Computed values

r2SCAN gives (Be, Zr)-codoped w-GaN with Be on 8.33% and Zr on 8.33% of cation sites (stress-free, one quasi-random Ga40Be4Zr4N48 cell, lowest unconstrained path found for polarization reversal in 48 formula units) (remark: not checked against measurements) a ΔE$_{sw}$ (switching barrier) of 97.6 meV per formula unit.
r2SCAN+rVV10 gives ZrO$_{2}$ (polar orthorhombic, No. 29) doped with Y and V on 3.12% and 3.12% of the cation sites respectively (stress-free, one quasi-random Zr30YVO64 cell, uniform polarization reversal with oxygen crossing the cation planes, through Pbcm) (remark: not checked against measurements) a ΔE$_{sw}$ (switching barrier) of 124.5 meV per formula unit, a relative energy of the reversed state (initial state = 0, dopants not redistributed) of -0.8 meV per formula unit and a ½ΔP on switching, c-axis component of 71.2 μC/cm2.
PBEsol predicts that polar o-phase (Pca21) Hf$_{0.5}$Zr$_{0.5}$O$_{2}$ containing uncompensated O vacancies at a site concentration of 1.56% ((111) film at 0% biaxial strain, one quasi-random Hf16Zr16O63 cell, uniform polarization reversal with the polar and spacer layers swapping roles) (remark: not checked against measurements) has a ΔE$_{sw}$ (switching barrier) of 58.9 meV per formula unit, a relative energy of the reversed state (initial state = 0, dopants not redistributed) of 7.8 meV per formula unit and a ½ΔP on switching, c-axis component of 54.8 μC/cm2.
LDA predicts that wurtzite AlN with In on 8.33% of the cation sites and Y on 8.33% of the cation sites (stress-free, one quasi-random Al40In4Y4N48 cell, lowest unconstrained path found for polarization reversal in 48 formula units) (remark: not checked against measurements) has a ΔE$_{sw}$ (switching barrier) of 83.8 meV per formula unit.
r2SCAN gives wurtzite GaN with Be on 16.7% of the cation sites and Zr on 16.7% of the cation sites (stress-free, one quasi-random Ga32Be8Zr8N48 cell, lowest unconstrained path found for polarization reversal in 48 formula units) (remark: not checked against measurements) a ΔE$_{sw}$ (switching barrier) of 72.3 meV per formula unit.
LDA gives HfO$_{2}$ (polar orthorhombic, No. 29) doped with Sc and Mo on 6.25% and 3.12% of the cation sites respectively (stress-free, one quasi-random Hf29Sc2MoO64 cell, uniform polarization reversal through the tetragonal structure) (remark: not checked against measurements) a ΔE$_{sw}$ (switching barrier) of 66.2 meV per formula unit, a relative energy of the reversed state (initial state = 0, dopants not redistributed) of -2.1 meV per formula unit and a ½ΔP on switching, c-axis component of 57.0 μC/cm2.
LDA predicts that polar orthorhombic (Pca21) Hf$_{0.5}$Zr$_{0.5}$O$_{2}$ with Sr on 3.12% of the cation sites and compensating vacancies on 1.56% of the O sites ((111) film at +3% biaxial strain, one quasi-random Zr16Hf15SrO63 cell, uniform polarization reversal with oxygen crossing the cation planes, through Pbcm) (remark: not checked against measurements) has a ΔE$_{sw}$ (switching barrier) of 161.5 meV per formula unit, a relative energy of the reversed state (initial state = 0, dopants not redistributed) of -0.7 meV per formula unit and a ½ΔP on switching, c-axis component of 72.0 μC/cm2.
HSE06 on r2SCAN+rVV10 geometries predicts that polar orthorhombic (Pca21) Hf$_{0.75}$Zr$_{0.25}$O$_{2}$ with Gd on 6.25% of the cation sites and compensating vacancies on 1.56% of the O sites (stress-free, one quasi-random Hf23Zr7Gd2O63 cell, lowest unconstrained path found for polarization reversal in 32 formula units) (remark: not checked against measurements) has a ΔE$_{sw}$ (switching barrier) of 59.4 meV per formula unit.
HSE06 on r2SCAN+rVV10 geometries gives polar orthorhombic (Pca21) Hf$_{0.5}$Zr$_{0.5}$O$_{2}$ with Ho on 12.5% of the cation sites and compensating vacancies on 3.12% of the O sites (stress-free, one quasi-random Hf14Zr14Ho4O62 cell, lowest unconstrained path found for polarization reversal in 32 formula units) (remark: not checked against measurements) a ΔE$_{sw}$ (switching barrier) of 73.7 meV per formula unit.
r2SCAN predicts that polar orthorhombic (Pca21) HfO$_{2}$ with La on 6.25% of the cation sites and compensating vacancies on 1.56% of the O sites ((111) film at +2% biaxial strain, one quasi-random Hf30La2O63 cell, uniform polarization reversal with the polar and spacer layers swapping roles) (remark: not checked against measurements; another path to the same state is lower) has a ΔE$_{sw}$ (switching barrier) of 41.5 meV per formula unit.
r2SCAN+rVV10 predicts that (Sr, Ge)-codoped w-GaN with Sr on 16.7% and Ge on 16.7% of cation sites (stress-free, one quasi-random Ga32Sr8Ge8N48 cell, uniform polarization reversal through the layered hexagonal structure) (remark: not checked against measurements) has a ΔE$_{sw}$ (switching barrier) of 443.4 meV per formula unit, a relative energy of the reversed state (initial state = 0, dopants not redistributed) of -5.7 meV per formula unit and a ½ΔP on switching, c-axis component of 122.9 μC/cm2.
HSE06 on r2SCAN+rVV10 geometries gives wurtzite AlN with Y on 25% of the cation sites, with the dopants confined to every second basal plane (stress-free, Al36Y12N48 cell, uniform polarization reversal through the layered hexagonal structure) (remark: not checked against measurements) a ΔE$_{sw}$ (switching barrier) of 190.8 meV per formula unit.
HSE06 on r2SCAN+rVV10 geometries gives polar orthorhombic (Pca21) HfO$_{2}$ with Al on 12.5% of the cation sites and compensating vacancies on 3.12% of the O sites ((001) film at -2% biaxial strain, one quasi-random Hf28Al4O62 cell, uniform polarization reversal with the polar and spacer layers swapping roles) (remark: not checked against measurements; a more distorted form of the stress-free polar phase is lower) a ΔE$_{sw}$ (switching barrier) of 13.9 meV per formula unit.
HSE06 on r2SCAN+rVV10 geometries predicts that polar orthorhombic (Pca21) ZrO2 with Ce on 12.5% of the cation sites ((111) film at 0% biaxial strain, one quasi-random Zr28Ce4O64 cell, uniform polarization reversal with the polar and spacer layers swapping roles) (remark: not checked against measurements) has a ΔE$_{sw}$ (switching barrier) of 24.3 meV per formula unit.
PBEsol gives Hf$_{0.5}$Zr$_{0.5}$O$_{2}$ (polar orthorhombic, No. 29) doped with Ge and Ti on 3.12% and 3.12% of the cation sites respectively (stress-free, one quasi-random Hf15Zr15GeTiO64 cell, uniform polarization reversal through the tetragonal structure) (remark: not checked against measurements) a ΔE$_{sw}$ (switching barrier) of 39.4 meV per formula unit, a relative energy of the reversed state (initial state = 0, dopants not redistributed) of 2.7 meV per formula unit and a ½ΔP on switching, c-axis component of 50.2 μC/cm2.
PBEsol predicts that (Zn, Si)-codoped w-Al$_{0.75}$Sc$_{0.25}$N with Zn on 4.17% and Si on 4.17% of cation sites (stress-free, one quasi-random Al32Sc12Si2Zn2N48 cell, uniform polarization reversal through the layered hexagonal structure) (remark: not checked against measurements) has a ΔE$_{sw}$ (switching barrier) of 98.6 meV per formula unit, a relative energy of the reversed state (initial state = 0, dopants not redistributed) of 5.0 meV per formula unit and a ½ΔP on switching, c-axis component of 116.3 μC/cm2.
PBEsol predicts that polar orthorhombic (Pca21) HfO2 with Y on 6.25% of the cation sites and compensating vacancies on 1.56% of the O sites ((111) film at -3% biaxial strain, one quasi-random Hf30Y2O63 cell, lowest unconstrained path found for polarization reversal in 32 formula units) (remark: not checked against measurements; the path passes a structure below both polar states; the saddle is unconfirmed) has a ΔE$_{sw}$ (switching barrier) of 22.8 meV per formula unit.
r2SCAN+rVV10 gives (Be, Sn)-codoped w-AlN with Be on 16.7% and Sn on 16.7% of cation sites (stress-free, one quasi-random Al32Be8Sn8N48 cell, lowest unconstrained path found for polarization reversal in 48 formula units) (remark: not checked against measurements) a ΔE$_{sw}$ (switching barrier) of 75.1 meV per formula unit.
LDA predicts that polar orthorhombic (Pca21) HfO2 with Mg on 3.12% of the cation sites and Mo on 3.12% of the cation sites (stress-free, one quasi-random Hf30MgMoO64 cell, lowest unconstrained path found for polarization reversal in 32 formula units) (remark: not checked against measurements) has a ΔE$_{sw}$ (switching barrier) of 53.0 meV per formula unit.
r2SCAN gives Hf$_{0.5}$Zr$_{0.5}$O$_{2}$ (polar orthorhombic, No. 29) doped with Ge and Ti on 6.25% and 6.25% of the cation sites respectively (stress-free, one quasi-random Hf14Zr14Ge2Ti2O64 cell, uniform polarization reversal through the tetragonal structure) (remark: not checked against measurements) a ΔE$_{sw}$ (switching barrier) of 21.3 meV per formula unit, a relative energy of the reversed state (initial state = 0, dopants not redistributed) of 9.3 meV per formula unit and a ½ΔP on switching, c-axis component of 35.9 μC/cm2.
r2SCAN+rVV10 predicts that wurtzite AlN with Be on 16.7% of the cation sites and Ge on 16.7% of the cation sites (stress-free, one quasi-random Al32Be8Ge8N48 cell, uniform polarization reversal through the layered hexagonal structure) (remark: not checked against measurements) has a ΔE$_{sw}$ (switching barrier) of 325.9 meV per formula unit, a relative energy of the reversed state (initial state = 0, dopants not redistributed) of -0.6 meV per formula unit and a ½ΔP on switching, c-axis component of 140.5 μC/cm2.
HSE06 on r2SCAN+rVV10 geometries gives polar orthorhombic (Pca21) Hf$_{0.5}$Zr$_{0.5}$O$_{2}$ with Ba on 3.12% of the cation sites and compensating vacancies on 1.56% of the O sites ((111) film at +1% biaxial strain, one quasi-random Zr16Hf15BaO63 cell, uniform polarization reversal with oxygen crossing the cation planes, through Pbcm) (remark: not checked against measurements) a ΔE$_{sw}$ (switching barrier) of 176.1 meV per formula unit.
PBEsol predicts that polar orthorhombic (Pca21) Hf$_{0.5}$Zr$_{0.5}$O$_{2}$ with Ga on 12.5% of the cation sites and compensating vacancies on 3.12% of the O sites ((001) film at -2% biaxial strain, one quasi-random Hf14Zr14Ga4O62 cell, lowest unconstrained path found for polarization reversal in 32 formula units) (remark: not checked against measurements; may be too low) has a ΔE$_{sw}$ (switching barrier) of 29.2 meV per formula unit.
r2SCAN predicts that 6.25 cat% Sr-doped polar orthorhombic HfO$_{2}$ (Pca21) with charge-compensating vacancies on 3.12% of the oxygen sites and dopants sequentially filling neighboring cation layers perpendicular to the c axis (stress-free, Hf30Sr2O62 cell, uniform polarization reversal with the polar and spacer layers swapping roles) (remark: not checked against measurements) has a ΔE$_{sw}$ (switching barrier) of 91.9 meV per formula unit, a relative energy of the reversed state (initial state = 0, dopants not redistributed) of 56.9 meV per formula unit and a ½ΔP on switching, c-axis component of 44.6 μC/cm2.
HSE06 on r2SCAN+rVV10 geometries gives polar orthorhombic (Pca21) Hf$_{0.5}$Zr$_{0.5}$O$_{2}$ with La on 12.5% of the cation sites and compensating vacancies on 3.12% of the O sites ((111) film at +2% biaxial strain, one quasi-random Hf14Zr14La4O62 cell, lowest unconstrained path found for polarization reversal in 32 formula units) (remark: not checked against measurements; the polar phase is strongly distorted; the saddle is unconfirmed) a ΔE$_{sw}$ (switching barrier) of 69.2 meV per formula unit.
r2SCAN+rVV10 predicts that polar orthorhombic (Pca21) Hf$_{0.5}$Zr$_{0.5}$O$_{2}$ with Be on 3.12% of the cation sites and compensating vacancies on 1.56% of the O sites ((001) film at -2% biaxial strain, one quasi-random Zr16Hf15BeO63 cell, uniform polarization reversal with oxygen crossing the cation planes, through Pbcm) (remark: not checked against measurements) has a ΔE$_{sw}$ (switching barrier) of 121.9 meV per formula unit, a relative energy of the reversed state (initial state = 0, dopants not redistributed) of 5.4 meV per formula unit and a ½ΔP on switching, c-axis component of 65.0 μC/cm2.
LDA predicts that polar orthorhombic (Pca21) HfO2 with N on 3.12% of the anion sites and compensating vacancies on 1.56% of the O sites ((111) film at -2% biaxial strain, Hf32O61N2 cell, uniform polarization reversal through the tetragonal structure) (remark: not checked against measurements; the tetragonal structure is distorted) has a ΔE$_{sw}$ (switching barrier) of 59.1 meV per formula unit, a relative energy of the reversed state (initial state = 0, dopants not redistributed) of 29.2 meV per formula unit and a ½ΔP on switching, c-axis component of 55.2 μC/cm2.
r2SCAN+rVV10 gives wurtzite AlN with In on 16.7% of the cation sites and La on 16.7% of the cation sites (stress-free, one quasi-random Al32In8La8N48 cell, uniform polarization reversal through the layered hexagonal structure) (remark: not checked against measurements) a ΔE$_{sw}$ (switching barrier) of 327.8 meV per formula unit, a relative energy of the reversed state (initial state = 0, dopants not redistributed) of 0.1 meV per formula unit and a ½ΔP on switching, c-axis component of 117.4 μC/cm2.
HSE06 on r2SCAN+rVV10 geometries predicts that polar orthorhombic (Pca2_1) HfO$_{2}$, Ca on 3.12% of cation sites, compensating O vacancies on 1.56% of O sites, uncompensated O vacancies on 3.12% of O sites (stress-free, one quasi-random Hf31CaO61 cell, uniform polarization reversal with oxygen crossing the cation planes, through Pbcm) (remark: not checked against measurements) has a ΔE$_{sw}$ (switching barrier) of 194.7 meV per formula unit.
HSE06 on r2SCAN+rVV10 geometries predicts that 12.5 cat% Y-doped polar orthorhombic HfO$_{2}$ (Pca21) with charge-compensating vacancies on 3.12% of the oxygen sites and dopants sequentially filling neighboring cation layers perpendicular to the c axis (stress-free, Hf28Y4O62 cell, uniform polarization reversal with oxygen crossing the cation planes, through Pbcm) (remark: not checked against measurements; a more distorted form of the stress-free polar phase is lower; includes an atom's hop to another site) has a ΔE$_{sw}$ (switching barrier) of 197.2 meV per formula unit.
r2SCAN+rVV10 predicts that polar orthorhombic (Pca21) HfO$_{2}$ with In on 6.25% of the cation sites and compensating vacancies on 1.56% of the O sites ((001) film at +2% biaxial strain, one quasi-random Hf30In2O63 cell, uniform polarization reversal through the tetragonal structure) (remark: not checked against measurements; the path passes a structure below both polar states; the tetragonal structure is no minimum here, so the path may pass by others) has a ΔE$_{sw}$ (switching barrier) of 57.2 meV per formula unit.
r2SCAN gives polar orthorhombic (Pca21) ZrO2 with Y on 6.25% of the cation sites and Mo on 3.12% of the cation sites (stress-free, one quasi-random Zr29Y2MoO64 cell, uniform polarization reversal through the tetragonal structure) (remark: not checked against measurements) a ΔE$_{sw}$ (switching barrier) of 25.4 meV per formula unit, a relative energy of the reversed state (initial state = 0, dopants not redistributed) of -5.9 meV per formula unit and a ½ΔP on switching, c-axis component of 49.6 μC/cm2.